Simulation summary

| Crystal | Symmetry | Case | Theory | Remark | Electronic density of states near the Fermi level (within about 0.2 eV) [states/eV per atom] |
|---|---|---|---|---|---|
| Ni-Cu-Zn compound Ni4Cu4Zn | I4/mmm | - | HSE06 hybrid DFT | - | 0.405 |
| CuSnSb2 | I-42d | (110) surface, 4.3 Å film | r2SCAN+SOC | doubtful | 0.594 |